{"formula": "Sn₅Te₇", "sg": "No. 164", "case": "Sb replacing Sn (SbSn) (site 3 of 3), doped with 5% antimony", "xc": "MVS", "density of states within about 0.4 eV of the Fermi level [states/eV per atom]": 0.414}
{"formula": "AuAg₂Sn", "sg": "No. 119", "case": "Pt replacing Ag (PtAg) (site 1 of 2), 1-in-16 replacement", "xc": "DFT-r2SCAN", "density of states within about 0.4 eV of the Fermi level [states/eV per atom]": 0.222}
{"formula": "Hf3Rh3Ni2B", "sg": "P-62m", "case": "neutral B-on-Ni antisite, 27-atom cell", "xc": "DFT-PBEsol", "density of states within about 0.4 eV of the Fermi level [states/eV per atom]": 0.418}
{"formula": "TiMn₂Pt", "sg": "No. 123", "case": "Zr replacing Ti (ZrTi), 1-in-8 replacement", "xc": "DFT-PBEsol", "density of states within about 0.4 eV of the Fermi level [states/eV per atom]": 1.137, "net spin moment of the cell [μB]": 0.000, "largest spin moment on one atom [μB]": 2.572}
{"formula": "Au₂CuSn", "sg": "No. 160", "case": "Li replacing Au (LiAu) (10-fold site), 1-in-16 replacement", "xc": "DFT-PBEsol", "density of states within about 0.4 eV of the Fermi level [states/eV per atom]": 0.325}
{"formula": "RuCo₃Si₈", "sg": "No. 69", "xc": "TM", "density of states within about 0.4 eV of the Fermi level [states/eV per atom]": 0.436}
{"formula": "Ni₃Au₂In₂", "sg": "No. 166", "case": "Ga replacing In (GaIn), doped with 25% gallium", "xc": "HISS", "remark": "doubtful: this method may have relaxed the cell to another structure than the given one", "density of states within about 0.4 eV of the Fermi level [states/eV per atom]": 0.322}
{"formula": "Rh₃Mg₂In", "sg": "No. 123", "xc": "DFT-PBEsol", "density of states within about 0.4 eV of the Fermi level [states/eV per atom]": 0.507}
{"formula": "Nb4VSi3", "sg": "C2/c", "case": "neutral Si vacancy (next to 8 Nb and 2 V), 32-atom cell", "xc": "DFT-PBEsol", "density of states within about 0.4 eV of the Fermi level [states/eV per atom]": 0.675}
{"formula": "Co₃Si", "sg": "No. 194", "case": "Sb replacing Si (SbSi), 1-in-6 replacement", "xc": "DFT-PBEsol", "density of states within about 0.4 eV of the Fermi level [states/eV per atom]": 1.371}
{"formula": "NbMoS2Se2", "sg": "C2/m", "xc": "MS1", "density of states within about 0.4 eV of the Fermi level [states/eV per atom]": 0.503}
{"formula": "Mn₅Ir", "sg": "No. 189", "case": "Ni replacing Mn (NiMn) (next to 2 Ir and 10 Mn), 1-in-30 replacement", "xc": "DFT-r2SCAN", "density of states within about 0.4 eV of the Fermi level [states/eV per atom]": 1.166}
{"formula": "La2Ir3NiP4", "sg": "P-4m2", "case": "neutral P vacancy (site 1 of 3), 40-atom cell", "xc": "r2SCAN+SOC", "density of states within about 0.4 eV of the Fermi level [states/eV per atom]": 0.542}
{"formula": "Ca₅InGa₂", "sg": "No. 69", "case": "neutral Ca vacancy (VCa) (14-fold site), 32-atom supercell", "xc": "DFT-PBEsol", "density of states within about 0.4 eV of the Fermi level [states/eV per atom]": 0.855}
{"formula": "HfTa₅N₆", "sg": "No. 164", "case": "neutral N self-interstitial (Nᵢ), 48-atom supercell", "xc": "TM", "density of states within about 0.4 eV of the Fermi level [states/eV per atom]": 0.297}
{"formula": "NbMoNi14", "sg": "P4/mmm", "case": "Co substituting for Ni (site 2 of 5), 1 in 28", "xc": "MS1", "density of states within about 0.4 eV of the Fermi level [states/eV per atom]": 0.687, "spin polarisation near the Fermi level [%]": -37.09, "net spin moment of the cell [μB]": 10.17, "largest spin moment on one atom [μB]": 2.146}
{"formula": "La₂Mo₂O₇", "sg": "No. 141", "xc": "DFT-r2SCAN", "density of states within about 0.4 eV of the Fermi level [states/eV per atom]": 0.230, "spin polarisation near the Fermi level [%]": 99.98, "largest spin moment on one atom [μB]": 1.353}
{"formula": "In3AsS2", "sg": "Immm", "xc": "r2SCAN+SOC", "density of states within about 0.4 eV of the Fermi level [states/eV per atom]": 0.243}
{"formula": "Co₅PdCu₂O₂", "sg": "No. 139", "xc": "DFT-r2SCAN", "density of states within about 0.4 eV of the Fermi level [states/eV per atom]": 0.612, "spin polarisation near the Fermi level [%]": -54.26, "largest spin moment on one atom [μB]": 1.757}
{"formula": "MoPd₂Au₂", "sg": "No. 164", "case": "neutral Mo vacancy (VMo), 35-atom supercell", "xc": "DFT (LDA)", "density of states within about 0.4 eV of the Fermi level [states/eV per atom]": 0.603}
{"formula": "HfPd₆Al", "sg": "No. 123", "xc": "r2SCAN+rVV10", "density of states within about 0.4 eV of the Fermi level [states/eV per atom]": 0.409}
{"formula": "BaZnAl₃", "sg": "No. 107", "case": "Cd replacing Al (CdAl) (5-fold site), 1-in-15 replacement", "xc": "DFT-PBEsol", "density of states within about 0.4 eV of the Fermi level [states/eV per atom]": 0.390}
{"formula": "Pd₄AuCu₃", "sg": "No. 123", "case": "Zn replacing Cu (ZnCu) (site 2 of 3), 1-in-12 replacement", "xc": "DFT-r2SCAN", "density of states within about 0.4 eV of the Fermi level [states/eV per atom]": 0.701}
{"formula": "Zr₂CuSi₄", "sg": "No. 63", "xc": "r2SCAN+D3(BJ)-ATM", "density of states within about 0.4 eV of the Fermi level [states/eV per atom]": 0.263}